First-principles data

formula	method	d_min(Si-Si) [Å]
Σ13 (320)[001] symmetric tilt grain boundary in diamond-cubic Si	r2SCAN	2.30